Simulation summary

compound  space group  case  functional  remark  result
Al₃W₂  I4/mmm  -  r²SCAN  -  c-axis resistivity–mean free path product 17.86 10⁻¹⁶ Ω m²
CMoN₂Ti₂  P3m1  lattice parameters set to Ti₂HfCN₂ values  PBEsol  -  c-axis resistivity–mean free path product 9.748 10⁻¹⁶ Ω m²
IrZr₂  I4/mcm  -  r²SCAN  -  c-axis resistivity–mean free path product 14.21 10⁻¹⁶ Ω m²
silver  -  (001)-plane biaxial strain: +0.75%  revPBE  -  c-axis resistivity–mean free path product 8.792 10⁻¹⁶ Ω m²
LaAl2Sb2  P-3m1  -  PBEsol  -  c-axis resistivity–mean free path product 21.88 10⁻¹⁶ Ω m²
AuCu3-type In₃Y  Pm3̄m  (001)-plane biaxial strain: -3%  PBEsol  -  c-axis resistivity–mean free path product 13.60 10⁻¹⁶ Ω m²; strain energy per atom 18.79 meV per atom; mean in-plane normal stress in the tension-positive convention -4.098 GPa
Mo₂Ti  I4/mmm  -  PBE  doubtful  c-axis resistivity–mean free path product 14.68 10⁻¹⁶ Ω m²
Au₂Cs  P6/mmm  -  PBEsol  -  c-axis resistivity–mean free path product 216.9 10⁻¹⁶ Ω m²
rocksalt scandium arsenide  Fm3̄m  (001)-plane biaxial strain: -1%  r²SCAN  -  c-axis resistivity–mean free path product 52.61 10⁻¹⁶ Ω m²; strain energy per atom 2.967 meV per atom; mean in-plane normal stress in the tension-positive convention -2.400 GPa
CsCl-type RuZr  -  (001) biaxial strain, ε∥ = +3%, ε⊥ = 0  PBEsol  -  c-axis resistivity–mean free path product 17.71 10⁻¹⁶ Ω m²; strain energy per atom 41.45 meV per atom; mean in-plane normal stress in the tension-positive convention 12.38 GPa
C₂MoNbTa  R3m  lattice parameters set to ZrNbMoC₂ values  PBEsol  -  c-axis resistivity–mean free path product 7.504 10⁻¹⁶ Ω m²
delta-Al₃Pd₂  P3̄m1  -  PBEsol  -  c-axis resistivity–mean free path product 18.64 10⁻¹⁶ Ω m²
B32 lithium aluminide  -  ε_[111] = +1.5%, uniaxial  PW91  -  c-axis resistivity–mean free path product 27.18 10⁻¹⁶ Ω m²; strain energy per atom 1.110 meV per atom; uniaxial stress (tension positive) 1.566 GPa
9R lithium  -  -  WC  -  c-axis resistivity–mean free path product 9.355 10⁻¹⁶ Ω m²
hafnium diboride  P6/mmm  lattice parameters set to AlB₂ values  PBEsol  -  c-axis resistivity–mean free path product 23.04 10⁻¹⁶ Ω m²
NiAs-type rhodium monotelluride  -  -  PBEsol  -  c-axis resistivity–mean free path product 8.160 10⁻¹⁶ Ω m²